Calculated properties

With DFT (r2SCAN), we obtain for a Ga atom (bonded to 5 O; 3.69 Å from the defect) at an O vacancy (charge 0; the missing O was bonded to 3 In and 1 Ga; nearest metals In at 1.5 Å, In at 2.1 Å, Ga at 2.5 Å, In at 2.8 Å and Ga at 3.5 Å) in amorphous InGaZnO4 (a-InGaZnO4) (remark: not checked against measurements; a learned potential made the glass; with the core hole its sign may differ) an initial-state Ga 1s binding-energy shift (relative to its element's mean in the defect-free film) of 0.38 eV and an initial-state Ga 1s binding-energy shift (relative to the same atom without the defect) of -0.10 eV.